At the r2SCAN+rVV10+SOC level, Te at the Sb position (Te_Sb) (site 2 of 4) in In₅AlAs₂Sb₄ [No. 1] (substituted fraction x = 1/12) (remark: doubtful: it includes the strain energy of another functional's geometry) shows a substitution energy of -0.01 eV.
At the DFT-r2SCAN level, Al at the Zn position (Al_Zn) in YZnGe [No. 194] (substituted fraction x = 1/12) shows a density of electronic states g(E) within roughly 0.4 eV on either side of the Fermi level of 0.242 states/eV per atom.